Computed values

Calculations on an O vacancy (charge +1; the missing O was bonded to 1 In and 2 Zn; nearest metals Zn at 1.9 Å, Zn at 2.0 Å, In at 2.7 Å, Ga at 3.6 Å and Zn at 3.6 Å) in amorphous InGaZnO₄ generated with a cooling rate of 270 K/ps with LAK on r2SCAN geometries (remark: not checked against measurements; a learned potential made the glass; this form is never the stable one in HSE06) yield a standard deviation of the whole ESR pattern from In, Ga and H hyperfine splittings of 7.8 mT, a standard deviation of the whole ESR pattern from In, Ga and H hyperfine splittings (without the nucleus that adds most) of 6.2 mT and a participation ratio of the spin (as a share of a cell of about 170 atoms) of 0.053.
Calculations on gaseous NFCl (name: chlorofluoronitrogen) with CCSD(T)//ωB97X-D3(BJ) (remark: not checked against measurements) yield a vertical ionization energy of 10.83 eV, an adiabatic ionization energy of 10.65 eV and a vertical electron affinity of 1.12 eV.
With r2SCAN+rVV10, we obtain for polar orthorhombic (Pca21) HfO2 with Gd on 12.5% of the cation sites and Ta on 12.5% of the cation sites (stress-free, one quasi-random Hf24Gd4Ta4O64 cell, uniform polarization reversal through the tetragonal structure) (remark: this method missed its lab check; real films switch at far lower fields) an intrinsic coercive field from the path's steepest slope (forward) of 11.7 MV/cm and an intrinsic coercive field from the path's steepest slope (backward) of 13.7 MV/cm.
Calculations on interstitial Co in ZrO2 (Pca21) with DD-RSH-CAM (remark: a lower state may be missing; less sure for a partly filled d or f shell; a charge may not be stable; the carriers may be the host's own; this method missed its lab check) yield a transition level above valence band (+4/+3) of 0.25 eV and a transition level below conduction band (+4/+3) of 6.22 eV.
With r2SCAN+rVV10, we obtain for the reaction [C4H10Si]H* + MoCl5 → [C4H10Si]MoCl4* + HCl at a full inhibitor layer of butylsilane (bound by SiH3(nBu) + H* → SiC4H11* + H2; 2.7 per nm²), less one molecule per cell, on amorphous Al₂O₃ with 7.2×10¹⁴ OH/cm² (simulation cell cross-section 1.11 nm²) (remark: one patch of a glass that a learned potential made; the slab has a lower form) a reacting H-Cl distance at the transition state of 1.37 Å, a reacting Mo-Si distance at the transition state of 2.65 Å, a reacting Si-H distance at the transition state of 2.02 Å and a reacting Mo-Cl distance at the transition state of 3.14 Å.
With HSE06-D3(BJ)//r2SCAN+rVV10, we obtain for the reaction Ge2H5* → GeH2* + GeH3* (decomposition of an adsorbed fragment; the group's GeH3 moves to a surface Ge atom that is three or more bonds from its site, and its Ge atom bonds to a surface Ge atom that is bonded to its site) at the two atoms of one dimer (Ge-Ge2H5 and Ge-H) on otherwise clean silicon (001)-(2×1) surface whose top atomic layer is germanium (periodic surface cell, 2.36 nm²) (remark: not checked against measurements; other bonds change too) a reaction energy of -0.74 eV.
With ωB97M-V//ωB97X-D3(BJ), we obtain for gaseous ZnCl(iPr-amd) (name: chloro(N,N'-diisopropylacetamidinato)zinc) a Zn 4s share of the extra electron's orbital in the relaxed anion of 54 %, a N 2p share of the extra electron's orbital in the relaxed anion of 8 %, a Cl 3p share of the extra electron's orbital in the relaxed anion of 8 %, a share of the extra electron's orbital in the relaxed anion that lies outside the free atoms' occupied shells of 24 % and a root-mean-square radius of the extra electron's orbital in the relaxed anion of 2.1 Å.
With HSE06 (relaxed in HSE06), we obtain for interstitial O in amorphous In-Ga oxide (In:Ga = 2:1) (at a site where it rests at charge 0 as a peroxide ion, with O bonded to In at 2.12 Å, In at 2.19 Å, and O bonded to In at 2.22 Å, In at 2.25 Å, In at 2.35 Å) (remark: a learned potential made the glass; not checked against measurements, and a related check on crystals missed; the RPA puts such levels lower in energy; one site in one model) a transition level below conduction band (0/-2) of 0.79 eV.
Calculations on B on Si's site in α-quartz SiO2 (P3221) with HSE (remark: a lower state may be missing; not checked against measurements) yield a zero phonon line (electron capture at charge 0) of 6.01 eV, a relaxation energy (electron capture at charge 0) of 1.57 eV, a mean phonon energy (electron capture at charge 0) of 107 meV, a lower bound on the Huang Rhys factor (electron capture at charge 0) of 14.7, a classical barrier to nonradiative capture (electron capture at charge 0) of 3.14 eV and an emission peak if radiative (electron capture at charge 0) of 4.44 eV.
Calculations on Znᵢ in GaP with r²SCAN (remark: this charge state isn't settled) yield a distance from the Zn atom to its nearest neighbour, P (charge +1) of 2.39 Å.
With RPBE//r2SCAN+rVV10, we obtain for the reaction C2H2(g) → C2H2* (addition to dangling bonds; one C atom bonds to each site) at two neighbouring atoms of a step's edge (bare Si and bare Si) on otherwise H-covered Si(001)-(2×1) with SB steps (nonrebonded) (periodic surface cell, 4.73 nm²) (remark: not checked against measurements) a reaction energy (from the separated reactants to the product) of -2.67 eV.
Calculations on a free-standing 2.35 nm thick (0001) film of Ru (P63/mmc) (11 atomic layers, 300 K, current along [11-20]) with RPBE on rescaled r2SCAN geometries (remark: not checked against measurements) yield a ballistic conductance per width (Fermi level shifted by -0.2 eV) of 44.0 G₀/nm, a ballistic conductance per width (Fermi level shifted by -0.1 eV) of 43.9 G₀/nm, a ballistic conductance per width (Fermi level shifted by +0.1 eV) of 48.6 G₀/nm and a ballistic conductance per width (Fermi level shifted by +0.2 eV) of 48.6 G₀/nm.